{"compound": "tetragonal N2 Pa1 Se1 Tm1", "space_group": "I4mm, tetragonal", "method": "r2SCAN shifted to the HSE06 gap", "remark": "4f levels left out", "calculated E_onset − Eg [eV]": 0.13, "optical absorption edge at 10 μm⁻¹ (direct transitions only) [eV]": 2.94, "optical absorption coefficient for vertical transitions at a wavelength of 589 nm [per μm]": 0.00, "ideal solar cell efficiency for a 0.5 μm thick absorber with direct absorption only [%]": 8.6}
{"compound": "cubic Au1 Ir1 Zr4", "space_group": "F-43m, cubic", "method": "r²SCAN", "mean net atomic charge of Zr from Bader analysis [e]": 1.18, "mean net atomic charge of Ir from Bader analysis [e]": -2.74, "mean net atomic charge of Au from Bader analysis [e]": -2.00}
{"compound": "orthorhombic Co2 In4 Sc5", "space_group": "Pbam, orthorhombic", "method": "r²SCAN", "net spin moment [μ_B/atom]": 0.0}
{"compound": "orthorhombic Mg1 Po2 Rb2", "space_group": "Ibam, orthorhombic", "method": "r2SCAN+rVV10", "energy separation ΔE to the next valence band [eV]": 0.13}
{"compound": "tetragonal Ba2 Ga1 In3 Zn4", "space_group": "P-4m2, tetragonal", "method": "r²SCAN", "Ba 5d PDOS at EF (states/eV/Ba atom)": 0.58, "Zn 3d PDOS at EF (states/eV/Zn atom)": 0.011, "In 5s PDOS at EF (states/eV/In atom)": 0.045, "In 5p PDOS at EF (states/eV/In atom)": 0.57, "Ga 4s PDOS at EF (states/eV/Ga atom)": 0.074, "Ga 4p PDOS at EF (states/eV/Ga atom)": 0.48}
{"compound": "triclinic C18H10ClN3O3", "space_group": "P-1, triclinic", "method": "r2SCAN+rVV10", "average volume per atom [Å³ per atom]": 11}
{"compound": "CdBiSb", "space_group": "C2", "method": "HSE06", "calculated Eg [eV]": 0.0}
{"compound": "LaZrBi3", "space_group": "Pbcm", "method": "r2SCAN+rVV10", "plasma energy ħω_p [eV]": 3.52, "rms electron group velocity at EF [×10⁵ m/s]": 6.07, "λ × ρ0 [×10⁻¹⁶ Ω m²]": 27.7, "plasma frequency along the direction where it is lowest [eV]": 1.07, "largest principal plasma frequency [eV]": 4.57, "ρλ product along the best axis [×10⁻¹⁶ Ω m²]": 18.0}
{"compound": "orthorhombic As1 Ga1 O4", "space_group": "C2221, orthorhombic", "method": "r2SCAN shifted to the HSE06 gap", "optical absorption edge at 1 μm⁻¹ (direct transitions only) [eV]": 5.91, "calculated E_onset − Eg [eV]": 0.47, "optical absorption edge at 10 μm⁻¹ (direct transitions only) [eV]": 6.31, "optical absorption coefficient for vertical transitions at a wavelength of 589 nm [per μm]": 0.00, "ideal solar cell efficiency for a 0.5 μm thick absorber with direct absorption only [%]": 0.0}
{"compound": "tetragonal Fe4 Ti5 Zn1", "space_group": "P4/mmm, tetragonal", "method": "r²SCAN", "average volume per atom [Å³ per atom]": 13}
{"compound": "monoclinic La1 N3 Ta1 Zr1", "space_group": "P21/m, monoclinic", "method": "r²SCAN", "interband imaginary permittivity ε″ at 3 eV": 9.3, "interband imaginary permittivity ε″ at 5 eV": 6.0}
{"compound": "VFeB", "space_group": "Pmma", "method": "r²SCAN", "3d orbital population per V atom (occupied states)": 3.9, "V 3d-band center vs. EF (occupied states) [eV]": -2.59, "3d orbital population per Fe atom (occupied states)": 6.8, "Fe 3d-band center vs. EF (occupied states) [eV]": -2.57, "2p orbital population per B atom (occupied states)": 2.7, "B 2p-band center vs. EF (occupied states) [eV]": -4.26}